With r2SCAN+rVV10, we obtain for a top Zn atom (originally bonded to 3 O) carrying 2 SCH3 (the surface has 2 H on its O atoms) on wurtzite-type ZnO(10-10), clean surface (cell area 1.34 nm²) (remark: a state may be metastable) a Bader charge of the Zn atom of 1.08 e, a Q_Bader(ligands, total) of -0.83 e, an outward displacement of the Zn atom of 1.77 Å, a bond length from the Zn atom to its nearest bonded surface atom of 2.04 Å and a remaining surface coordination of the Zn atom, ligands excluded of 2.
Calculations on a top Zn atom (originally bonded to 5 F) carrying 2 NMe2 (the surface has 2 F fewer) on ZnF2(110) (cell area 1.65 nm²) with r2SCAN+rVV10 (remark: a state may be metastable) yield a Bader charge of the Zn atom of 1.22 e, a Q_Bader(ligands, total) of -0.91 e, an outward displacement of the Zn atom of 1.83 Å, a bond length from the Zn atom to its nearest bonded surface atom of 2.06 Å and a remaining surface coordination of the Zn atom, ligands excluded of 2.